LDA gives ordered Sn₁.₅Ge₀.₅SiN₄ in Imm2 (+2.25% shear strain between [001] and [010]) an effective mass of electrons of 0.19 m0.
r²SCAN predicts that Pd₂Ge in Pnma has a DOS within ~0.4 eV of EF of 0.209 states/eV per atom.
SCAN gives YNbO₄ in P4̄m2 (at 10 GPa) a harmonic average of the effective mass of holes over crystal directions of 1.335 m0.
GLLB-SC gives ScCu₂InO₄ in C2/m (-0.75% uniaxial strain along [001]) a computed E_gap of 2.71 eV.
MACE-MPA-0+D3(BJ) (machine-learned potential) predicts that Sn4S7Se in R3m (+3.6% biaxial strain in the (0001) plane, other dimensions held) has a total energy per atom referenced to zero strain of 19.61 meV/atom and a mean biaxial stress (tension positive) of 3.396 GPa.
PET-OMat-S (machine-learned potential) gives Ru₂CoNi in P3m1 a lowest zone-center optical phonon frequency (negative if imaginary) of 121.9 cm⁻¹.
r2SCAN+rVV10 gives alpha-GeSe in Pnma (+1.5% uniaxial strain along [001], other dimensions held) a harmonic average of the effective mass of holes over crystal directions of 1.037 m0, a total energy per atom referenced to zero strain of 0.369 meV/atom and a longitudinal stress in uniaxial tension (+) or compression (−) of 0.523 GPa.
r²SCAN gives YRe₂SiC in Cmcm a volume per atom of 15.5 Å³/atom.
SCAN predicts that KFe₂P₂ in I4/mmm has a computed E_gap of 0.00 eV.
PBE gives La₃Mo₂N₃O₄ in Immm a ΔHf of -2.04 eV/atom.
PBE predicts that ordered W₀.₅Mo₀.₅N in Pmc2₁ (-1.5% biaxial strain in the (100) plane) has a DOS within ~0.2 eV of EF of 0.360 states/eV per atom.
rVV10 predicts that WMoBi2Cl2 in P-6m2 has a DOS within ~0.2 eV of EF of 0.942 states/eV per atom, a degree of spin polarisation around EF of 20.81 % and a largest atomic spin magnetic moment of 0.685 Bohr magnetons.